{"formula": "adsorbate-free Pt(111)", "case": "one impact of a neutral 4 eV Xe atom, incident at 45° from the normal, on a line that passes 1.09 Å from Pt at the top and 1.00 Å from Pt at the top, slab at 0 K", "xc": "r2SCAN molecular dynamics", "remark": "not checked against measurements; one trajectory, not a mean", "kinetic energy of the scattered Xe [eV]": 2.29, "fraction of incident energy retained by the reflected Xe [%]": 57.2, "polar emission angle of reflected xenon, measured from the target normal [°]": 52, "total scattering angle of reflected Xe with respect to the incident beam direction [°]": 84}
{"formula": "zero-bias MIM junction of FE Hf₀.₅Zr₀.₅O₂(111) (Pca2_1) with Ru(0001) on both sides", "case": "6 cation planes thick, ordered alloy, hcp Ru strained to fit the film, abrupt single-domain model, polarization counted from cubic fluorite, with 1/2 O removed for each outermost cation at its top interface, at the bottom electrode", "xc": "PBEsol on r2SCAN+rVV10 geometries", "remark": "the same calculation in r2SCAN+rVV10 missed its lab check; includes any change in the interface's bonding", "ΔΦ_B for electrons (P away from electrode − P toward electrode) [eV]": -0.23}
{"formula": "amorphous In-Ga-Zn oxide (In:Ga:Zn = 1:2:1)", "case": "O atom (bonded to 1 In and 2 Ga; 3.64 Å from the defect) at interstitial H (charge -1; as a hydroxyl; nearest metals Ga at 2.3 Å, Zn at 2.3 Å, In at 2.6 Å, Ga at 2.8 Å and Ga at 3.0 Å)", "xc": "r2SCAN", "remark": "such values missed their lab check; a learned potential made the glass; it may ionize in a larger cell; metals trap two of the electrons, and in HSE06 such forms are almost never as stable as charge +1", "¹⁷O quadrupole coupling C_Q (eQV_zz/h) [MHz]": 3.78, "quadrupole asymmetry parameter η": 0.85}
{"formula": "Ru", "sg": "P6₃/mmc", "case": "Ru-site Te at the energy barrier top for 1/3[11̄00] shear on (0001)", "xc": "r2SCAN", "Bader charge on Te at the site closest to the fault plane [e]": 0.10, "shortest interatomic distance from Te at the site adjacent to the fault plane (closest site) [Å]": 2.685, "Bader charge on Te in the bulk-like region far from the fault [e]": 0.16, "Te nearest-neighbour distance far from the fault plane [Å]": 2.709, "defect relaxation volume away from the fault, in the bulk-like region [Å3]": 6.1}
{"formula": "cubic TiSrO₃", "case": "Cl interstitial defect (Clᵢ)", "xc": "DD-RSH-CAM", "remark": "a lower state may be missing; the guest may have taken a host atom's site; this method missed its lab check", "(-1/+1) thermodynamic transition level above the valence band edge [eV]": 2.59, "(-1/+1) thermodynamic transition level below the conduction band edge [eV]": 1.68}
{"formula": "PdBaSb₂", "sg": "Cmcm", "case": "r2SCAN structure, axes a < c < b", "xc": "PBEsol + Boltzmann transport with a constant mean free path", "remark": "the same calculation in r2SCAN missed its lab check; without dispersion, so weakly bound layers or chains may lie too far apart; so anisotropic that a polycrystal's value can lie far from the mean", "ordinary Hall coefficient for B ∥ a and ω_cτ ≪ 1 at 295 K (R_H < 0 for electrons) [×10⁻¹⁰ m³/C]": -6.60, "initial slope dρ_H/dB of the ordinary Hall resistivity for B ∥ b at 295 K (negative if electron-like) [×10⁻¹⁰ m³/C]": 3.25, "normal Hall coefficient at 295 K in a weak magnetic field parallel to c (negative for n-type conduction) [×10⁻¹⁰ m³/C]": 21.1, "direction-averaged ordinary low-field Hall coefficient R_H at 295 K (negative for electrons) [×10⁻¹⁰ m³/C]": 5.92}
{"formula": "F migration along a Σ3 [11̄0](111) symmetric tilt boundary of bcc-W", "xc": "RPBE", "remark": "the same calculation in r2SCAN missed its lab check", "Q along [11̄0] (formation + migration) [eV]": 0.46, "Q along [112̄] (formation + migration) [eV]": 0.46, "activation energy difference relative to bulk diffusion, along the easiest direction [eV]": -0.68, "difference between grain-boundary and bulk activation energies plus segregation energy (lowest-barrier direction) [eV]": -3.27}
{"formula": "bare Mo(110) slab", "case": "C atom (in C4H10Ga; bonded to 2 H, C and Ga) of reacted GaEt3 (split into C4H10Ga (on Mo) and C2H5 (on Mo)), coverage 0.89 per nm²", "xc": "PBEsol ΔSCF on r2SCAN+rVV10 geometries", "remark": "its lab check passed, but had no case like this; other products may be lower", "C 1s core-electron binding energy (CEBE) from E_F on a scale anchored to one measured line [eV]": 283.84}
{"formula": "TiI₄(a) → TiI₃(a) + I(a) on TiN(100)-N/Ti", "xc": "rev-vdW-DF2", "remark": "this method puts whole depositions too far uphill; an adsorbed state has a lower form, perhaps behind a barrier", "reaction energy relative to isolated adsorbed species, without coadsorbate interactions [eV]": -1.39}
{"formula": "the reaction cyclo[C(CH)CHCHCHCH]* → cyclo[C(C)CHCHCHCH]* + H* on Ir(211)", "xc": "RPBE//rev-vdW-DF2", "activation barrier relative to the adsorbed reactant [eV]": 0.35}
{"formula": "polar orthorhombic (Pca21) ZrO2 with Ta on 3.12% of the cation sites and N on 1.56% of the anion sites", "case": "stress-free, one quasi-random Zr31TaO63N cell, uniform polarization reversal with the polar and spacer layers swapping roles", "xc": "r2SCAN+rVV10", "remark": "the band's highest image may be no saddle; another path to the same state is lower", "transition-state volume per cation [Å3]": 36.63, "calculated E_gap (at the transition state) [eV]": 4.3}
{"formula": "amorphous InGaZnO4 of low density (5.24 g/cm³)", "case": "Zn atom (bonded to 4 O; to 5 O without the defect; 2.60 Å from the defect) at interstitial H (charge -1; as a hydroxyl; nearest metals In at 2.6 Å, Zn at 2.6 Å, Ga at 3.0 Å, Ga at 3.0 Å and Ga at 3.1 Å)", "xc": "HSE06 on r2SCAN geometries", "remark": "such values missed their lab check; a learned potential made the glass; metals trap two of the electrons, and in HSE06 such forms are almost never as stable as charge +1", "C_Q(⁶⁷Zn) [MHz]": 11.2}
{"formula": "CaSi", "sg": "Cmcm", "case": "C on the Si site (CSi)", "xc": "LAK + defect scattering theory", "remark": "not checked against measurements", "direction-averaged residual resistivity per atomic percent in the dilute limit [μΩ cm per at.%]": 17.7}
{"formula": "gas-phase ion-pair formation e⁻ + IrMeF2 → IrMeF⁺ (rearranged) + F⁻ + e⁻", "xc": "ωB97M-V//ωB97X-D3(BJ)", "remark": "not checked against measurements", "reaction threshold energy from thermochemistry at 0 K [eV]": 9.89}
{"formula": "gaseous TaO(OiPr)2", "case": "name: diisopropoxooxotantalum", "xc": "ωB97M-V//ωB97X-D3(BJ)", "remark": "not checked against measurements", "electron affinity (adiabatic) [eV]": 1.02}
{"formula": "amorphous SiCN:H dielectric whose H atomic fraction is 39% (represented by Si₃₆N₂₂C₂₈H₅₄)", "case": "reaction Si-CH3 + H2O → Si-OH + CH4 of one molecule with one Si-CH3 bond, at one 1.87 Å bond picked as typical, with the attacked Si bonded to 1 H and 3 C, and the leaving C to 3 H and 1 Si at angles of 105°, 113° and 114° to the bond", "xc": "r2SCAN+rVV10", "remark": "this method missed its lab check on reaction energies; the glass is a bond-switching model", "final-state energy relative to the free reactant molecule and pristine glass (by-product in the gas phase, negative if exoergic) [eV]": -1.27}
{"formula": "w-AlN(0001) parallel-plate capacitor (RhAl(110) plates, shorted, V = 0)", "case": "8 cation planes thick, CsCl-type RhAl strained to fit the film, abrupt single-domain model", "xc": "PBEsol with a finer k-mesh on r2SCAN+rVV10 geometries", "remark": "the same calculation in r2SCAN+rVV10 missed its lab check; the electrode is strained by up to 6.4%; sensitive to the k-mesh; includes any change in the interface's bonding", "ΔΦ_B for electrons (P away from electrode − P toward electrode) [eV]": 0.22}
{"formula": "first transition state in the aqueous cleavage of the In-O bond of [In(OH)3-OSi(OH)3]⁻ (a cluster model of a silicate of In) by H2O2 (keeping its O-O bond)", "case": "3 further explicit waters, etchant at 1 mol/L, a path on which the metal first binds the new group; at this point: In-O forms", "xc": "B3LYP-D4/C-PCM", "In–O distance to the leaving group [Å]": 2.093, "imaginary frequency magnitude [cm^-1]": 64, "In···O distance for the bond being formed [Å]": 3.052, "∠(forming bond, bond to LG) [°]": 69}
{"formula": "the reaction CH3CCH* → CH3CC* + H* on Ru/Si-terminated CsCl-type RuSi(110)", "xc": "rev-vdW-DF2", "remark": "this method missed its lab check", "activation barrier relative to the adsorbed reactant [eV]": 0.90, "E_TS − E(gas-phase reactant) [eV]": -0.88}
{"formula": "aqueous conversion of [CoCl(OH)(H2O)3] (trigonal bipyramidal, quartet) to [CoCl(OH)(H2O)4] (octahedral, quartet)", "case": "balanced by liquid water", "xc": "PBE0-D3(BJ)/SMD//B3LYP-D4 with no outer waters", "remark": "not checked against measurements", "ΔG°(25 °C) [kJ/mol]": 11.5}
{"formula": "pair of neutral C and Sr atoms in vacuum", "case": "lowest electronic state found", "xc": "scalar-relativistic r2SCAN", "highest occupied molecular orbital (HOMO) energy at r = 1.5 Å [eV]": -3.57, "highest occupied molecular orbital (HOMO) energy at r = 1.6 Å [eV]": -3.30, "highest occupied molecular orbital (HOMO) energy at r = 1.8 Å [eV]": -2.96, "highest occupied molecular orbital (HOMO) energy at r = 2 Å [eV]": -3.20}
{"formula": "amorphous indium gallium oxide with an atomic In:Ga ratio of 2:1", "case": "O atom (bonded to 3 In and 1 Ga at 1.83 to 2.60 Å) (the higher in coupling of 2 such), defect-free, quenched sample 2", "xc": "r2SCAN with semicore states", "remark": "such values missed their lab check; a learned potential made the glass", "¹⁷O quadrupole coupling C_Q (eQV_zz/h) [MHz]": -3.42}
{"formula": "amorphous indium gallium oxide with an atomic In:Ga ratio of 1:5", "case": "O atom (neighbours Ga at 1.81 Å (which has 4 O), Ga at 1.85 Å (4 O), In at 2.15 Å (5 O); 2.57 Å from the defect) at interstitial H (charge 0; as H on metal; nearest metals Ga at 2.2 Å, Ga at 2.9 Å, In at 3.1 Å, Ga at 3.3 Å and Ga at 3.3 Å)", "xc": "LAK on r2SCAN geometries", "remark": "a learned potential made the glass; the structure isn't a minimum in HSE06; this form is never the stable one in HSE06", "¹⁷O isotropic hyperfine coupling constant [MHz]": -21.6, "smallest-magnitude principal component of the oxygen-17 hyperfine interaction [MHz]": -12.7, "oxygen-17 principal hyperfine parameter A of intermediate magnitude [MHz]": -13.0, "largest-magnitude ¹⁷O A-tensor principal component [MHz]": -39.2}
{"formula": "gas-phase dissociation SiMe(NH2)⁺ → SiMe + NH2⁺", "xc": "ωB97M-V//ωB97X-D3(BJ)", "remark": "not checked against measurements", "energy of dissociation at 0 K [eV]": 7.76}